{"compound": "triclinic UVO3(AsO4)(SeO4)", "space_group": "P-1", "method": "r2SCAN+D4", "shear modulus [GPa]": 13, "Young's modulus [GPa]": 31}